Relaxed structures from a DFT study of these cases:
- bis(acetylacetonato)dicarbonylruthenium adsorbed on a full inhibitor layer of bis(dimethylamino)dimethylsilane (bound by SiMe2(NMe2)2 → SiC6H17N2* + ½ H2; 1.9 per nm²) on bare Ru(0001)
- the reaction Ru(acac)2(CO)2 → Ru(acac)2(CO)* + CO* (Ru(acac)2(CO)2 = bis(acetylacetonato)dicarbonylruthenium) at a full inhibitor layer of bis(dimethylamino)dimethylsilane (bound by SiMe2(NMe2)2 → SiC6H17N2* + ½ H2; 1.9 per nm²) on bare Ru(0001)
- the reaction [C6H17N2Si]* + Ru(acac)2(CO)2 → [C6H17N2Si]Ru(acac)2(CO)* + CO (Ru(acac)2(CO)2 = bis(acetylacetonato)dicarbonylruthenium) at a full inhibitor layer of bis(dimethylamino)dimethylsilane (bound by SiMe2(NMe2)2 → SiC6H17N2* + ½ H2; 1.9 per nm²) on bare Ru(0001)
- bis(acetylacetonato)dicarbonylruthenium adsorbed on a full inhibitor layer of bis(dimethylamino)dimethylsilane (bound by SiMe2(NMe2)2 → SiC6H17N2* + ½ H2; 1.9 per nm²), less one molecule per cell, on bare Ru(0001)
- the reaction Ru(acac)2(CO)2 → Ru(acac)2(CO)* + CO* (Ru(acac)2(CO)2 = bis(acetylacetonato)dicarbonylruthenium) at a full inhibitor layer of bis(dimethylamino)dimethylsilane (bound by SiMe2(NMe2)2 → SiC6H17N2* + ½ H2; 1.9 per nm²), less one molecule per cell, on bare Ru(0001)

They can include metastable forms and reference structures, such as a clean host or a free molecule. Learned potentials proposed many of the starting structures, and made any amorphous part.

A slab (C30H65N6O6Ru101Si3), relaxed in r2SCAN+rVV10 with the first 50 atoms held:
211
Lattice="13.485 0 0 -6.7425 11.6784 0 0 0 30" pbc="T T F"
Ru 0 1.557 6
Ru 2.697 1.557 6
Ru 5.394 1.557 6
Ru 8.091 1.557 6
Ru 10.788 1.557 6
Ru -1.349 3.893 6
Ru 1.348 3.893 6
Ru 4.045 3.893 6
Ru 6.742 3.893 6
Ru 9.439 3.893 6
Ru -2.697 6.229 6
Ru 0 6.229 6
Ru 2.697 6.229 6
Ru 5.394 6.229 6
Ru 8.091 6.229 6
Ru -4.046 8.564 6
Ru -1.349 8.564 6
Ru 1.348 8.564 6
Ru 4.045 8.564 6
Ru 6.742 8.564 6
Ru -5.394 10.9 6
Ru -2.697 10.9 6
Ru 0 10.9 6
Ru 2.697 10.9 6
Ru 5.394 10.9 6
Ru 1.348 0.779 8.126
Ru 4.045 0.779 8.126
Ru 6.742 0.779 8.126
Ru 9.439 0.779 8.126
Ru 12.136 0.779 8.126
Ru 0 3.114 8.126
Ru 2.697 3.114 8.126
Ru 5.394 3.114 8.126
Ru 8.091 3.114 8.126
Ru 10.788 3.114 8.126
Ru -1.349 5.45 8.126
Ru 1.348 5.45 8.126
Ru 4.045 5.45 8.126
Ru 6.742 5.45 8.126
Ru 9.439 5.45 8.126
Ru -2.697 7.786 8.126
Ru 0 7.786 8.126
Ru 2.697 7.786 8.126
Ru 5.394 7.786 8.126
Ru 8.091 7.786 8.126
Ru -4.046 10.121 8.126
Ru -1.349 10.121 8.126
Ru 1.348 10.121 8.126
Ru 4.045 10.121 8.126
Ru 6.742 10.121 8.126
Ru -0.006 1.564 10.245
Ru 2.7 1.55 10.24
Ru 8.077 1.558 10.245
Ru 10.792 1.567 10.247
Ru 1.333 3.892 10.229
Ru 4.065 3.896 10.245
Ru 9.459 3.884 10.244
Ru 5.399 6.223 10.241
Ru 4.041 8.571 10.248
Ru 6.758 8.573 10.244
Ru -5.392 10.887 10.239
Ru 2.698 10.878 10.235
Ru 5.402 1.561 10.259
Ru -1.351 3.89 10.251
Ru 6.734 3.884 10.284
Ru -2.709 6.24 10.258
Ru 0.001 6.236 10.251
Ru 2.714 6.225 10.251
Ru 8.097 6.23 10.265
Ru -4.063 8.582 10.268
Ru -1.36 8.562 10.263
Ru 1.343 8.566 10.265
Ru -2.698 10.888 10.263
Ru 0.019 10.886 10.255
Ru 5.394 10.89 10.252
Ru 2.668 3.142 12.25
Ru 1.337 0.837 12.299
Ru 4.058 0.768 12.279
Ru 6.748 0.771 12.268
Ru 9.429 0.753 12.275
Ru 12.112 0.785 12.286
Ru -0.036 3.13 12.277
Ru 8.111 3.111 12.292
Ru -1.329 5.449 12.282
Ru 4.012 5.396 12.324
Ru 6.733 5.439 12.303
Ru 9.443 5.423 12.295
Ru 1.355 5.458 12.281
Ru -2.733 7.784 12.349
Ru 0.011 7.764 12.276
Ru 2.679 7.798 12.308
Ru 5.345 7.763 12.289
Ru -1.327 10.118 12.319
Ru 4.019 10.123 12.272
Ru 5.39 3.06 12.396
Ru 10.768 3.136 12.365
Ru 8.092 7.805 12.372
Ru -4.052 10.111 12.378
Ru 1.301 10.105 12.397
Ru 6.697 10.147 12.474
C 6.575 8.576 13.879
C -5.46 11.131 13.912
C 2.954 4.614 14.05
H 9.217 1.154 14.082
H 2.426 3.586 14.107
H 12.151 0.991 14.223
C 9.864 3.721 14.239
H 6.755 4.747 14.207
H 4.571 0.683 14.303
H 8.814 3.324 14.343
H 2.943 7.344 14.295
H -0.884 10.015 14.307
C 0.23 10.266 14.34
O 1.299 0.591 14.442
H 9.754 4.818 14.444
H 2.148 5.271 14.443
H -1.349 5.381 14.367
O -3.053 7.615 14.401
O 5.58 8.012 14.394
H 3.124 1.763 14.487
H -0.363 2.995 14.562
H -0.533 6.978 14.59
H 0.239 11.343 14.585
N 5.027 2.74 14.683
H 2.983 9.111 14.672
Ru -5.346 9.396 14.697
C 4.137 1.574 14.83
H 6.995 6.441 14.838
H 2.751 11.302 15.036
C 9.447 0.703 15.114
H 6.604 1.429 15.06
C 6.757 5.416 15.101
C -1.222 6.26 15.05
C 2.851 8.12 15.115
H 4.961 11.217 15.192
C 11.814 0.621 15.253
H 7.032 3.118 15.282
C -2.54 6.888 15.31
C 6.244 2.391 15.429
Si 4.241 4.232 15.354
C -0.121 3.279 15.598
H 0.487 4.191 15.558
H 8.557 0.984 15.673
N 10.618 1.263 15.68
H 7.594 5.051 15.716
H 3.728 7.924 15.74
N 5.498 5.297 15.793
N 1.615 8.013 15.83
H 12.666 0.861 15.886
H 4.073 1.25 15.872
Si 10.584 3.012 15.859
H -0.769 5.843 15.944
H 0.501 2.476 16.015
Si 0.628 9.419 15.998
O -3.871 10.284 15.98
O 8.277 7.833 16.194
O 6.695 9.894 16.234
H 1.593 5.952 16.278
N -1.328 3.49 16.366
H -1.839 9.253 16.429
H 6.035 2.301 16.504
C -3.157 6.689 16.545
H 2.646 2.938 16.757
C 1.611 6.926 16.78
H 5.78 7.1 16.833
C 3.386 3.717 16.949
C 9.102 7.245 16.942
C -0.92 8.944 16.926
H 6.799 0.31 16.97
H 8.406 2.923 17.011
C 5.505 6.058 17.031
H -0.999 7.874 17.089
N 1.505 10.48 17.089
C -4.095 10.836 17.101
H -2.028 11.427 17.182
C 9.382 3.345 17.254
H -2.589 6.152 17.293
C 6.928 10.473 17.329
H 9.24 4.414 17.421
H 2.861 4.544 17.429
H 2.505 6.95 17.42
H 0.742 6.975 17.435
H 4.528 6.036 17.512
H 3.069 9.177 17.621
H 4.11 3.33 17.673
C -1.006 3.844 17.734
H 6.239 5.642 17.738
H 4.942 11.171 17.683
C 0.778 11.581 17.679
H -0.352 4.728 17.76
C -5.317 10.951 17.768
C -2.901 11.415 17.826
H -0.898 9.407 17.916
H 8.201 0.712 17.974
C 2.347 9.847 18.087
H 3.623 0.746 18.183
H 9.713 2.878 18.184
H -0.465 3.033 18.243
C 5.732 10.649 18.226
H -1.9 4.072 18.312
C 8.74 7.169 18.407
H 7.659 7.146 18.53
H 5.342 9.662 18.486
H 2.909 10.614 18.63
H 0.213 11.284 18.58
H -2.67 10.803 18.702
H -5.296 11.454 18.726
H 1.773 9.274 18.838
H 9.198 6.318 18.914
H -4.383 8.085 18.886
H 5.969 11.192 19.14

A slab (C30H65N6O6Ru101Si3), relaxed in r2SCAN+rVV10 with the first 50 atoms held:
211
Lattice="13.485 0 0 -6.7425 11.6784 0 0 0 30" pbc="T T F"
Ru 0 1.557 6
Ru 2.697 1.557 6
Ru 5.394 1.557 6
Ru 8.091 1.557 6
Ru 10.788 1.557 6
Ru -1.349 3.893 6
Ru 1.348 3.893 6
Ru 4.045 3.893 6
Ru 6.742 3.893 6
Ru 9.439 3.893 6
Ru -2.697 6.229 6
Ru 0 6.229 6
Ru 2.697 6.229 6
Ru 5.394 6.229 6
Ru 8.091 6.229 6
Ru -4.046 8.564 6
Ru -1.349 8.564 6
Ru 1.348 8.564 6
Ru 4.045 8.564 6
Ru 6.742 8.564 6
Ru -5.394 10.9 6
Ru -2.697 10.9 6
Ru 0 10.9 6
Ru 2.697 10.9 6
Ru 5.394 10.9 6
Ru 1.348 0.779 8.126
Ru 4.045 0.779 8.126
Ru 6.742 0.779 8.126
Ru 9.439 0.779 8.126
Ru 12.136 0.779 8.126
Ru 0 3.114 8.126
Ru 2.697 3.114 8.126
Ru 5.394 3.114 8.126
Ru 8.091 3.114 8.126
Ru 10.788 3.114 8.126
Ru -1.349 5.45 8.126
Ru 1.348 5.45 8.126
Ru 4.045 5.45 8.126
Ru 6.742 5.45 8.126
Ru 9.439 5.45 8.126
Ru -2.697 7.786 8.126
Ru 0 7.786 8.126
Ru 2.697 7.786 8.126
Ru 5.394 7.786 8.126
Ru 8.091 7.786 8.126
Ru -4.046 10.121 8.126
Ru -1.349 10.121 8.126
Ru 1.348 10.121 8.126
Ru 4.045 10.121 8.126
Ru 6.742 10.121 8.126
Ru 2.695 1.556 10.247
Ru 8.089 1.552 10.239
Ru 8.088 6.224 10.249
Ru -4.043 8.564 10.249
Ru -1.348 8.586 10.218
Ru 6.744 8.57 10.247
Ru -5.397 10.905 10.24
Ru 2.697 10.902 10.244
Ru 5.392 10.902 10.245
Ru -0.012 1.558 10.266
Ru 5.393 1.565 10.252
Ru 10.8 1.558 10.254
Ru -1.344 3.88 10.254
Ru 1.346 3.889 10.254
Ru 4.055 3.893 10.265
Ru 6.728 3.906 10.273
Ru 9.444 3.89 10.26
Ru -2.701 6.224 10.253
Ru 0.002 6.232 10.257
Ru 2.705 6.221 10.251
Ru 5.398 6.219 10.253
Ru 1.348 8.562 10.259
Ru 4.04 8.565 10.258
Ru -2.682 10.903 10.254
Ru -0.018 10.896 10.251
Ru 6.739 0.728 12.278
Ru 1.392 0.759 12.279
Ru 4.045 0.757 12.299
Ru 9.4 0.761 12.268
Ru 2.697 3.084 12.274
Ru 8.097 3.108 12.268
Ru -1.354 5.441 12.277
Ru 1.351 5.472 12.275
Ru 9.445 5.471 12.284
Ru -2.695 7.782 12.315
Ru 0.004 7.79 12.327
Ru 2.68 7.801 12.296
Ru 5.383 7.827 12.274
Ru 8.12 7.821 12.268
Ru -4.084 10.147 12.289
Ru 1.38 10.134 12.296
Ru 4.017 10.086 12.285
Ru 6.765 10.104 12.281
Ru 12.127 0.727 12.377
Ru 0.024 3.113 12.378
Ru 5.399 3.107 12.378
Ru 10.753 3.125 12.361
Ru 4.014 5.461 12.358
Ru 6.774 5.509 12.381
Ru -1.359 10.105 12.431
C -1.392 8.666 14.047
H -2.253 7.867 14.123
H -0.435 7.989 14.148
H 7.77 3.234 14.378
C 10.568 3.14 14.516
C 3.836 5.507 14.516
H 5.447 7.573 14.46
H 7.095 1.606 14.624
N 0.017 3.154 14.646
N 5.676 3.16 14.642
H 7.189 7.945 14.604
H 9.908 0.507 14.745
N 12.041 0.567 14.653
H -1.006 5.021 14.702
H 0.76 5.132 14.748
N 6.75 5.877 14.677
H 3.961 10.606 14.724
H 4.717 1.308 14.816
H 2.075 3.279 14.823
H 8.817 6.224 14.82
H -4.031 9.046 14.786
H -6.139 11.663 14.791
H 1.485 1.633 14.905
H 9.667 2.631 14.868
C 7.018 2.651 14.934
H 10.52 4.167 14.893
H 2.991 4.912 14.869
H 3.646 6.525 14.876
H 6.181 10.358 14.91
C 6.389 7.283 14.957
C -0.101 4.551 15.104
H 1.172 10.944 15.079
H -2.994 11.152 15.067
C 4.032 11.63 15.117
Si 12.026 2.286 15.181
C 1.274 2.653 15.22
Si 5.386 4.844 15.199
H -0.502 11.445 15.206
C 6.376 11.397 15.208
C 4.732 2.266 15.341
H 3.73 2.679 15.316
H 8.335 4.635 15.413
C 8.041 5.676 15.371
C 0.339 11.071 15.791
C -4.042 8.889 15.874
Si -1.351 8.905 15.947
H 7.267 2.717 16.006
H 6.258 7.455 16.037
H -3.966 7.829 16.097
H -0.125 4.604 16.2
H -0.239 6.787 16.25
C -3.056 11.037 16.159
H 3.992 11.581 16.215
H 1.276 2.72 16.318
H -1.99 6.547 16.308
H 1.959 9.036 16.329
H -4.988 9.255 16.273
H 6.409 11.452 16.304
H 5.04 2.111 16.383
H 7.992 6.069 16.394
N 0.003 9.826 16.438
H 7.371 0.155 16.529
N -2.927 9.614 16.528
H -4.031 11.408 16.49
C -1.174 7.192 16.641
H -2.279 11.611 16.658
C 12.085 2.257 17.065
C 5.456 4.778 17.081
C 1.174 9.243 17.073
H -0.539 1.728 17.479
H 11.182 1.783 17.458
H -1.388 3.276 17.461
H 6.277 4.171 17.473
H 4.526 4.367 17.48
H 5.561 5.784 17.498
H 0.931 8.323 17.596
H -1.145 7.156 17.728
H 1.581 9.94 17.816
H 5.667 9.745 17.94
H 9.996 4.998 18.138
O -3.558 7.447 18.434
O -5.321 9.559 18.436
H 3.447 2.387 18.541
H 8.316 5.101 18.676
Ru -3.247 9.448 18.714
C 6.221 1.014 18.788
C 5.977 10.319 18.815
C -6.024 10.565 18.767
H 5.399 11.241 18.877
C 9.356 5.245 18.986
O -3.169 11.481 18.98
C 1.21 0.159 19.084
C 2.559 0.548 19.14
C -1.514 9.222 19.206
H 0.479 0.918 19.326
C 2.885 1.995 19.394
C 9.563 6.683 19.383
H 1.996 2.603 19.547
O 6.595 0.514 19.725
O -0.462 9.035 19.661
H 5.754 9.707 19.694
H 9.556 4.564 19.813
H 3.536 2.076 20.267
C 9.319 7.051 20.712
O -3.8 9.413 20.68
C -4.123 8.337 21.27
H 9.026 6.251 21.378
C -4.487 8.516 22.719
H -5.261 9.28 22.803
H 8.652 7.593 23.178
H -3.615 8.885 23.262

A slab (C29H65N6O5Ru101Si3), relaxed in r2SCAN+rVV10 with the first 50 atoms held:
209
Lattice="13.485 0 0 -6.7425 11.6784 0 0 0 30" pbc="T T F"
Ru 0 1.557 6
Ru 2.697 1.557 6
Ru 5.394 1.557 6
Ru 8.091 1.557 6
Ru 10.788 1.557 6
Ru -1.349 3.893 6
Ru 1.348 3.893 6
Ru 4.045 3.893 6
Ru 6.742 3.893 6
Ru 9.439 3.893 6
Ru -2.697 6.229 6
Ru 0 6.229 6
Ru 2.697 6.229 6
Ru 5.394 6.229 6
Ru 8.091 6.229 6
Ru -4.046 8.564 6
Ru -1.349 8.564 6
Ru 1.348 8.564 6
Ru 4.045 8.564 6
Ru 6.742 8.564 6
Ru -5.394 10.9 6
Ru -2.697 10.9 6
Ru 0 10.9 6
Ru 2.697 10.9 6
Ru 5.394 10.9 6
Ru 1.348 0.779 8.126
Ru 4.045 0.779 8.126
Ru 6.742 0.779 8.126
Ru 9.439 0.779 8.126
Ru 12.136 0.779 8.126
Ru 0 3.114 8.126
Ru 2.697 3.114 8.126
Ru 5.394 3.114 8.126
Ru 8.091 3.114 8.126
Ru 10.788 3.114 8.126
Ru -1.349 5.45 8.126
Ru 1.348 5.45 8.126
Ru 4.045 5.45 8.126
Ru 6.742 5.45 8.126
Ru 9.439 5.45 8.126
Ru -2.697 7.786 8.126
Ru 0 7.786 8.126
Ru 2.697 7.786 8.126
Ru 5.394 7.786 8.126
Ru 8.091 7.786 8.126
Ru -4.046 10.121 8.126
Ru -1.349 10.121 8.126
Ru 1.348 10.121 8.126
Ru 4.045 10.121 8.126
Ru 6.742 10.121 8.126
Ru 2.692 1.555 10.247
Ru 8.085 1.555 10.239
Ru 2.704 6.22 10.25
Ru 5.399 6.219 10.249
Ru 8.088 6.224 10.247
Ru -1.348 8.584 10.218
Ru 6.744 8.57 10.247
Ru -5.397 10.907 10.238
Ru 2.696 10.902 10.246
Ru 5.392 10.901 10.244
Ru -0.011 1.559 10.27
Ru 5.394 1.563 10.252
Ru 10.8 1.558 10.252
Ru -1.34 3.881 10.253
Ru 1.346 3.886 10.262
Ru 4.057 3.892 10.257
Ru 6.732 3.903 10.275
Ru 9.444 3.89 10.253
Ru -2.7 6.225 10.253
Ru 0.004 6.231 10.258
Ru -4.044 8.563 10.251
Ru 1.347 8.563 10.261
Ru 4.04 8.566 10.256
Ru -2.682 10.902 10.256
Ru -0.019 10.897 10.255
Ru 4.048 0.749 12.292
Ru 6.74 0.746 12.287
Ru 1.393 0.766 12.283
Ru 9.395 0.765 12.266
Ru 2.686 3.09 12.275
Ru 8.099 3.107 12.27
Ru 10.742 3.117 12.343
Ru -1.356 5.435 12.28
Ru 1.35 5.467 12.28
Ru 4.013 5.474 12.345
Ru 9.444 5.466 12.282
Ru -2.697 7.781 12.318
Ru 0.004 7.785 12.327
Ru 2.677 7.797 12.295
Ru 5.385 7.828 12.269
Ru 8.117 7.817 12.269
Ru -4.083 10.147 12.289
Ru 1.378 10.137 12.301
Ru 4.022 10.083 12.286
Ru 6.765 10.1 12.279
Ru 12.126 0.722 12.372
Ru 0.02 3.114 12.403
Ru 5.408 3.113 12.375
Ru 6.775 5.503 12.381
Ru -1.36 10.094 12.43
H -2.256 7.848 14.128
C -1.384 8.635 14.055
H -0.436 7.943 14.15
C 10.432 3.026 14.468
C 3.817 5.64 14.487
H 5.592 7.644 14.535
N 12.06 0.53 14.639
N 5.483 3.188 14.646
H 7.355 7.875 14.608
H 7.565 2.832 14.731
H 3.407 2.982 14.728
N -0.12 3.168 14.708
H -1.258 4.972 14.659
N 6.76 5.847 14.656
H 4.118 10.463 14.684
H 0.67 0.164 14.76
H 9.944 0.297 14.785
H 4.294 1.468 14.759
H 9.546 2.454 14.764
H 2.926 5.117 14.848
H 0.492 5.184 14.838
H 8.842 6.071 14.825
H 3.701 6.682 14.81
H -3.957 9.166 14.768
H 6.55 1.41 14.859
H 1.553 1.883 14.936
H 10.32 4.029 14.893
H 6.392 10.416 14.853
C 6.523 7.268 14.987
H 1.439 10.4 14.957
H -2.691 11.172 14.999
H -0.144 11.154 14.986
C 4.284 2.492 15.136
C -0.358 4.56 15.135
C 4.119 11.479 15.112
Si 11.906 2.235 15.171
C 6.641 2.452 15.167
H 8.264 4.452 15.22
Si 5.332 4.901 15.176
C 6.478 11.465 15.171
C 8.036 5.505 15.315
C 1.091 2.733 15.434
H 1.798 3.56 15.425
C 0.629 10.739 15.632
C -4.018 9.076 15.862
Si -1.336 8.855 15.957
H 6.463 7.42 16.076
H -4.077 8.025 16.145
C -2.804 11.117 16.091
H 4.235 2.471 16.236
H -0.477 4.62 16.223
H -4.927 9.572 16.202
H 4.118 11.388 16.207
H 6.7 2.495 16.265
H 1.036 11.536 16.273
H 6.511 11.499 16.269
H 8.012 5.78 16.378
H -2.149 6.552 16.362
H -0.382 6.689 16.364
N 0.111 9.646 16.416
H -3.739 11.613 16.367
H 0.88 2.486 16.483
H 1.946 8.604 16.466
N -2.846 9.706 16.518
H -1.98 11.628 16.59
C -1.307 7.159 16.699
C 11.835 2.192 17.056
C 5.377 4.886 17.061
C 1.179 8.991 17.155
H 10.872 1.773 17.362
H 5.477 5.909 17.436
H -0.864 1.605 17.535
H -1.607 3.203 17.47
H 6.185 4.296 17.499
H 4.433 4.505 17.458
H -1.321 7.171 17.787
H 0.806 8.174 17.764
H 1.658 9.708 17.832
H 5.677 9.935 17.974
H 9.866 5.146 18.371
O -5.292 9.746 18.41
O -3.58 7.628 18.514
H 3.655 2.542 18.608
H 8.162 5.42 18.749
Ru -3.219 9.635 18.698
C -5.99 10.754 18.748
C 6.016 10.493 18.849
O 3.615 0 18.881
C 1.249 0.353 19.031
H 5.429 11.404 18.957
C 2.601 0.741 19.058
C 9.18 5.493 19.144
C -1.491 9.45 19.218
H 0.525 1.115 19.287
C 2.93 2.183 19.341
H 2.05 2.823 19.333
C 9.472 6.931 19.486
O -0.44 9.333 19.7
H 5.837 9.855 19.719
H 9.246 4.844 20.016
H 3.412 2.251 20.32
O -3.786 9.705 20.662
C 9.224 7.367 20.792
C -4.165 8.673 21.295
H 8.879 6.613 21.486
C -4.541 8.931 22.728
H -5.277 9.735 22.768
H 8.545 8.047 23.22
H -3.66 9.278 23.271

A slab (C24H48N4O6Ru101Si2), relaxed in r2SCAN+rVV10 with the first 50 atoms held:
185
Lattice="13.485 0 0 -6.7425 11.6784 0 0 0 27.5" pbc="T T F"
Ru 0 1.557 6
Ru 2.697 1.557 6
Ru 5.394 1.557 6
Ru 8.091 1.557 6
Ru 10.788 1.557 6
Ru -1.349 3.893 6
Ru 1.348 3.893 6
Ru 4.045 3.893 6
Ru 6.742 3.893 6
Ru 9.439 3.893 6
Ru -2.697 6.229 6
Ru 0 6.229 6
Ru 2.697 6.229 6
Ru 5.394 6.229 6
Ru 8.091 6.229 6
Ru -4.046 8.564 6
Ru -1.349 8.564 6
Ru 1.348 8.564 6
Ru 4.045 8.564 6
Ru 6.742 8.564 6
Ru -5.394 10.9 6
Ru -2.697 10.9 6
Ru 0 10.9 6
Ru 2.697 10.9 6
Ru 5.394 10.9 6
Ru 1.348 0.779 8.126
Ru 4.045 0.779 8.126
Ru 6.742 0.779 8.126
Ru 9.439 0.779 8.126
Ru 12.136 0.779 8.126
Ru 0 3.114 8.126
Ru 2.697 3.114 8.126
Ru 5.394 3.114 8.126
Ru 8.091 3.114 8.126
Ru 10.788 3.114 8.126
Ru -1.349 5.45 8.126
Ru 1.348 5.45 8.126
Ru 4.045 5.45 8.126
Ru 6.742 5.45 8.126
Ru 9.439 5.45 8.126
Ru -2.697 7.786 8.126
Ru 0 7.786 8.126
Ru 2.697 7.786 8.126
Ru 5.394 7.786 8.126
Ru 8.091 7.786 8.126
Ru -4.046 10.121 8.126
Ru -1.349 10.121 8.126
Ru 1.348 10.121 8.126
Ru 4.045 10.121 8.126
Ru 6.742 10.121 8.126
Ru 8.086 1.558 10.239
Ru 9.445 3.9 10.248
Ru -0.003 6.232 10.234
Ru 5.397 6.219 10.241
Ru 8.089 6.224 10.244
Ru -1.347 8.553 10.25
Ru 1.333 8.557 10.23
Ru 6.744 8.567 10.243
Ru -5.394 10.903 10.242
Ru -2.688 10.898 10.245
Ru -0.003 10.899 10.23
Ru 2.708 10.9 10.232
Ru -0.009 1.567 10.271
Ru 2.691 1.561 10.259
Ru 5.393 1.554 10.253
Ru 10.802 1.564 10.276
Ru -1.342 3.881 10.256
Ru 1.346 3.886 10.263
Ru 4.054 3.893 10.252
Ru 6.73 3.898 10.268
Ru -2.697 6.236 10.272
Ru 2.701 6.223 10.259
Ru -4.03 8.569 10.262
Ru 4.035 8.579 10.256
Ru 5.395 10.905 10.251
Ru 1.381 0.772 12.283
Ru 4.018 0.765 12.278
Ru 6.729 0.806 12.271
Ru 9.444 0.772 12.279
Ru 2.678 3.106 12.281
Ru 8.092 3.12 12.266
Ru 10.734 3.107 12.321
Ru -1.339 5.466 12.297
Ru 1.344 5.491 12.271
Ru 4.014 5.477 12.327
Ru 9.424 5.452 12.275
Ru 0.049 7.846 12.344
Ru 2.685 7.796 12.3
Ru 5.383 7.825 12.265
Ru 8.091 7.815 12.263
Ru 4.063 10.098 12.288
Ru 6.754 10.093 12.269
Ru -4.074 10.152 12.28
Ru 12.161 0.74 12.375
Ru 5.381 3.09 12.375
Ru 0.007 3.157 12.411
Ru 6.756 5.466 12.359
Ru -2.749 7.799 12.386
Ru 1.337 10.145 12.38
Ru -1.324 10.107 12.464
H -1.736 5.026 14.249
C 1.273 10.93 14.187
C 10.337 2.848 14.421
C -1.548 10.37 14.396
H 1.012 0.749 14.541
C 3.813 5.648 14.457
H 5.695 7.499 14.518
O -2.838 7.793 14.49
N 12.362 0.641 14.641
H 3.162 3.016 14.571
N 5.273 3.063 14.634
N 6.737 5.641 14.61
H 7.466 7.606 14.579
Ru 0.218 9.342 14.606
H 9.533 2.149 14.671
N -0.318 3.464 14.703
H -0.057 5.576 14.698
H 4.767 10.393 14.731
O 8.45 0.211 14.789
H 3.936 1.43 14.794
H 7.302 2.468 14.846
H 2.876 5.22 14.818
H 8.831 5.747 14.795
H 3.775 6.698 14.755
H -4.868 9.288 14.85
H 7.069 10.811 14.771
H 6.121 1.168 14.938
H 10.088 3.807 14.881
C -0.839 4.838 14.884
C 0.215 0.186 15.049
C 6.598 7.061 14.961
C 3.982 2.488 15.065
H 8.147 4.136 15.068
H 10.388 0.023 15.158
C 6.318 2.202 15.222
Si 11.894 2.29 15.163
Si 5.257 4.784 15.151
C 7.991 5.194 15.24
O -2.258 10.9 15.189
H 1.577 4.14 15.27
C 4.67 11.358 15.25
O 2.052 8.63 15.442
H 1.33 2.409 15.529
C 0.861 3.385 15.584
C -3.197 8.195 15.634
O -0.366 7.61 15.73
C -4.415 9.058 15.819
H -1.202 5.008 15.908
H 4.585 8.512 16.006
H 0.356 0.273 16.137
H 6.556 7.204 16.051
H 3.852 2.563 16.156
H 6.311 2.249 16.318
H 7.983 5.392 16.321
H -4.114 9.991 16.296
H 4.902 11.208 16.313
H 8.339 8.57 16.467
C 2.58 8.977 16.543
O -0.063 10.289 16.542
H 0.586 3.592 16.626
C -1.108 7.527 16.76
C -2.462 7.858 16.787
C 3.909 8.339 16.842
H 3.771 7.26 16.932
C 11.815 2.25 17.044
C 5.338 4.759 17.037
H 10.913 1.71 17.346
H -1.756 3.264 17.446
H 6.114 4.107 17.446
H 5.522 5.764 17.425
C 0.799 10.462 17.442
H -0.817 1.772 17.533
H 4.381 4.437 17.455
C 2.063 9.862 17.494
H -2.943 7.99 17.749
H 0.072 6.109 17.826
H 4.356 8.723 17.758
C -0.428 7.063 18.023
H 7.203 0.75 18.171
H 0.355 7.776 18.293
H 2.683 10.074 18.355
C 0.391 11.404 18.547
H -0.652 11.224 18.808
H -1.119 6.94 18.855
H 1.021 11.314 19.43
